First-principles data

[GGA-PBEsol] Fe3CoSi4 in R3, Cu substituting for Fe, 1 in 12: electronic density of states near the Fermi level (within about 0.4 eV) = 0.705 states/eV per atom, degree of spin polarisation around EF = -4.35 %, total magnetic moment per cell = 4.608 Bohr magnetons, highest spin moment of any atom = 0.535 Bohr magnetons
[HSE12] rhombohedral Ba4Ag2Ga in R-3m, neutral Ga vacancy (V_Ga), 28-atom cell: electronic density of states near the Fermi level (within about 0.4 eV) = 0.579 states/eV per atom
[HSE12] rhombohedral Ta12Cr in R-3m: electronic density of states near the Fermi level (within about 0.4 eV) = 0.436 states/eV per atom
[optB88-vdW] V2GaC in P63/mmc, Au substituting for V, 1 in 16: electronic density of states near the Fermi level (within about 0.4 eV) = 0.630 states/eV per atom
[HSE] Zr2Pd4ZnAl in P-3m1, Co substituting for Pd (next to 4 Pd, 3 Zn and 4 Zr), 1 in 16: electronic density of states near the Fermi level (within about 0.4 eV) = 0.471 states/eV per atom
[HSE] hexagonal Ti5Si3, Cu substitutional on Si (Cu_Si), 16.7% Cu: electronic density of states near the Fermi level (within about 0.4 eV) = 0.495 states/eV per atom
[r2SCAN-L] trigonal Pt2Al3 in P-3m1, Mo substitutional on Pt (Mo_Pt), 1 in 18: electronic density of states near the Fermi level (within about 0.4 eV) = 0.282 states/eV per atom
[GGA-PBEsol] Zr5TaRu8Ga2 in P2/m: electronic density of states near the Fermi level (within about 0.4 eV) = 0.295 states/eV per atom
[rVV10] monoclinic TaMo3Se4S2Te2 in Cm: electronic density of states near the Fermi level (within about 0.4 eV) = 0.371 states/eV per atom, energy relative to the composition-weighted average of TaMo3Se6Te2 and TaMo3S6Te2 in their Cm forms = -0.237 meV per atom
[GGA-PBEsol] trigonal PtAs in P-3m1: electronic density of states near the Fermi level (within about 0.4 eV) = 0.395 states/eV per atom
[rev-vdW-DF2] Pt2SSeTe2 in P-3m1: electronic density of states near the Fermi level (within about 0.4 eV) = 0.424 states/eV per atom
[HSE] monoclinic ordered Sn0.25Si1.25Ge0.5C in Pm: electronic density of states near the Fermi level (within about 0.4 eV) = 0.132 states/eV per atom
[r²SCAN] trigonal Zr3IrCoNiAl3 in P3, neutral Ir-on-Zr antisite (Ir_Zr), 27-atom cell: electronic density of states near the Fermi level (within about 0.4 eV) = 0.550 states/eV per atom
[r²SCAN] orthorhombic Ti5Ta5Si6 in Amm2: electronic density of states near the Fermi level (within about 0.4 eV) = 0.664 states/eV per atom
[TM] YAg7Al5 in C2, neutral Ag-on-Al antisite (site 3 of 3), 26-atom cell: electronic density of states near the Fermi level (within about 0.4 eV) = 0.329 states/eV per atom
[GGA-PBEsol] rhombohedral FeCo2 in R3m: electronic density of states near the Fermi level (within about 0.4 eV) = 1.121 states/eV per atom, degree of spin polarisation around EF = -44.28 %, highest spin moment of any atom = 2.744 Bohr magnetons
[LDA] MoAl5 in R-3c, No. 167, bismuth replacing aluminum (next to 10 Al and 2 Mo), 10% Bi doping: electronic density of states near the Fermi level (within about 0.4 eV) = 0.433 states/eV per atom
[N12] tetragonal Y2PtNiC in P4/mmm, neutral Pt vacancy (V_Pt), 30-atom cell: electronic density of states near the Fermi level (within about 0.4 eV) = 0.534 states/eV per atom
[GGA-PBEsol] tetragonal ordered Hf0.75Ti0.25N in P4/mmm, O substitutional on N (O_N) (next to 2 Hf and 4 Ti), 1 in 16: electronic density of states near the Fermi level (within about 0.4 eV) = 0.356 states/eV per atom
[r²SCAN] tetragonal Ca2MgPd3As4 in P-4m2, Au substitutional on Pd (Au_Pd) (4-fold site), 1 in 12: electronic density of states near the Fermi level (within about 0.4 eV) = 0.343 states/eV per atom
[HSE] tetragonal RhCo8 in I4/mmm, neutral Rh-on-Co antisite (Rh_Co) (next to 11 Co and 1 Rh), 27-atom cell (remark: doubtful: the cells may be in different spin or electronic states, so their differences needn't come from the stated change): electronic density of states near the Fermi level (within about 0.4 eV) = 0.379 states/eV per atom, degree of spin polarisation around EF = -37.42 %, total magnetic moment per cell = 48.52 Bohr magnetons, highest spin moment of any atom = 2.178 Bohr magnetons
[HSE] tetragonal MgYPd5P2 in P4/mmm, neutral Pd vacancy (V_Pd) (14-fold site), 36-atom cell: electronic density of states near the Fermi level (within about 0.4 eV) = 0.203 states/eV per atom
[rev-vdW-DF2] Sc7CBr12 in R3: electronic density of states near the Fermi level (within about 0.4 eV) = 0.411 states/eV per atom
[r²SCAN] cubic Ti2Ir6B in Fm-3m, neutral Ir vacancy (V_Ir), 36-atom cell: electronic density of states near the Fermi level (within about 0.4 eV) = 0.359 states/eV per atom
[r2SCAN+D3(BJ)+SOC] HfZr2TiN4 in P4mm, Nb substituting for Zr (site 1 of 2), 1 in 8: electronic density of states near the Fermi level (within about 0.4 eV) = 0.357 states/eV per atom
[HSE03] rhombohedral Ca4AuAg2In in R-3m, La substitutional on Ca (La_Ca) (14-fold site), 1 in 16: electronic density of states near the Fermi level (within about 0.4 eV) = 0.508 states/eV per atom
[r²SCAN] tetragonal MnNi3Sn8 in P422: electronic density of states near the Fermi level (within about 0.4 eV) = 0.471 states/eV per atom, degree of spin polarisation around EF = -9.02 %, highest spin moment of any atom = 3.606 Bohr magnetons, energy relative to the composition-weighted average of NiSn2 and MnSn2 in their I4/mcm forms = 7.001 meV per atom
[HSE] orthorhombic CoNiAs in Pnma: electronic density of states near the Fermi level (within about 0.4 eV) = 0.272 states/eV per atom
[GGA-PBEsol] tetragonal Mg2Rh5ZnB2 in P4/mbm, Cd substitutional on Mg (Cd_Mg), 1 in 8: electronic density of states near the Fermi level (within about 0.4 eV) = 0.346 states/eV per atom
[r²SCAN] monoclinic La2OsRhSi4 in Pm: electronic density of states near the Fermi level (within about 0.4 eV) = 0.363 states/eV per atom
[GGA-PBEsol] tetragonal Sr2YAg2 in P4/mbm: electronic density of states near the Fermi level (within about 0.4 eV) = 0.893 states/eV per atom
[GGA-PBEsol] trigonal ordered Zr0.75Ti0.25As in P3m1, neutral Ti vacancy (V_Ti), 32-atom cell: electronic density of states near the Fermi level (within about 0.4 eV) = 0.425 states/eV per atom